Simulation summary

In4SbAsP2 in I-4, #82, (100)-oriented surface by r²SCAN+rVV10 => surface energy 0.92 J/m2
TiVO4(OH) in Pnma, #62, (010)-oriented surface by r²SCAN+U+rVV10 => surface energy 0.55 J/m2
Zn4GeTe5 in P3m1, (11-20) surface by r²SCAN+rVV10 => surface energy 0.44 J/m2
sodium lead gadolinium telluride NaPb14GdTe24 in P1, #1, (100)-oriented surface by DFT-r2SCAN => surface energy 0.21 J/m2
Hf10Ge7 in P-31m, (21-31) surface by DFT-r2SCAN => surface energy 1.95 J/m2
BaSr2BiIBr2 in P4/mmm, #123, (100)-oriented surface by DFT-r2SCAN => surface energy 0.26 J/m2
potassium lanthanum telluride KLa2Te3 in Immm, #71, (130)-oriented surface by r²SCAN+rVV10 => surface energy 0.48 J/m2
Zr2WRu5B2 in P4/mbm, (211) surface by DFT-r2SCAN => surface energy 2.95 J/m2
Ni7Pt4Te in Immm, (001) surface by DFT-r2SCAN => surface energy 0.11 J/m2
SiO2 in I-42d, (100) surface, another cut by r²SCAN+rVV10 (remark: may be polar) => surface energy 3.39 J/m2; vs experiment: SiO2 (phase not stated): mean surface energy = 0.307 J/m² (silica)
Hg5Ga16Ge3As24 in Pmm2, #25, (101)-oriented surface by DFT-r2SCAN => surface energy 0.65 J/m2
NbGa2Al intermetallic in I-4m2, #119, (112)-oriented surface by DFT-r2SCAN => surface energy 1.56 J/m2
BaLa3GeN2 in Cmcm, #63, (021)-oriented surface by DFT-r2SCAN => surface energy 0.66 J/m2
Cs2ThCl4F2 in C2/m, (111) surface by r²SCAN+rVV10 => surface energy 0.19 J/m2
lanthanum iridium oxide La3IrO6 in R-3, #148, (21-31)-oriented surface by DFT-r2SCAN => surface energy 0.94 J/m2
gadolinium lutetium oxide GdLuO3 in Pnma, #62, (100)-oriented surface by DFT-r2SCAN => surface energy 1.30 J/m2